crystal  method  d_TS(Ti-H), breaking bond [angstrom]  absolute value of the transition-state imaginary frequency, frozen slab [1/cm]  net Bader charge of the adsorbate at the transition state [e]  zero-point energy correction to the forward activation energy [eV]
surface reaction TiH(NH)F_ads → Ti(NH)F_ads + H_ads on TiN(100), N/Ti termination  rev-vdW-DF2  3.51  251  -0.79  -0.08